Simulation summary

We ran HSE on Ga on Al's site next to a vacancy of Al in wurtzite AlN in P63mc (charge -2, spin 1/2, about Cs symmetry, nucleus: N with 3 Al at 1.79 to 1.80 Å, 3.48 Å from the atom with the most spin, mean of 2 alike) and found that its smallest-magnitude principal value of the ¹⁴N hyperfine tensor is 0.55 MHz, its ¹⁴N principal hyperfine coupling constant (middle by magnitude) is 0.56 MHz, its largest-magnitude principal value of the ¹⁴N hyperfine tensor is 5.00 MHz and its core-polarization correction to the ¹⁴N Fermi-contact hyperfine coupling is -1.37 MHz.